Mg2Zn4S3Te3 (P3m1, No. 156) by PBE → computed smallest valence-to-conduction band gap at the same k-point 0.715 eV
H2SeO3 (P1), at 6 GPa by PBEsol+D3(BJ) → computed smallest valence-to-conduction band gap at the same k-point 3.775 eV